Computed values

| Crystal | Space group | Case | Method | WF [eV] |
|---|---|---|---|---|
| Ta5WRu4 | P4/mmm | (110) surface, 4.5 Å film | hybrid DFT (HSE06) | 4.50 |